First-principles data

Crystal & Functional & Remark & Static dielectric constant \\
\hline
Ta–Hf–O glass (20.6 at.% Ta, 9.3 at.% Hf and 70.1 at.% O) & DFT (r2SCAN) & a learned potential made the glass & 16.402 \\
amorphous Hf57Zr23Ta15Si5 oxide & DFT (r2SCAN) & a learned potential made the glass & 20.017 \\
amorphous Sn79Si14Ga7 oxide & DFT (r2SCAN) & a learned potential made the glass & 13.552 \\
amorphous Si72Ba19Mg9 oxynitride with 59% N & DFT (r2SCAN) & a learned potential made the glass & 9.138 \\
amorphous Zn40Sn33Ga27 oxide & DFT (r2SCAN) & a learned potential made the glass & 13.654 \\
Si–Sr–O–N glass (33.6 at.% Si, 7.9 at.% Sr, 25.8 at.% O and 32.8 at.% N) & DFT (r2SCAN) & a learned potential made the glass & 8.593 \\
Hf–Nb–Y–O glass (16.6 at.% Hf, 10.1 at.% Nb, 5.9 at.% Y and 67.4 at.% O) & DFT (r2SCAN) & a learned potential made the glass & 19.711 \\
Si–P–O glass (31.4 at.% Si, 1.7 at.% P and 66.9 at.% O) & DFT (r2SCAN) & a learned potential made the glass & 3.822 \\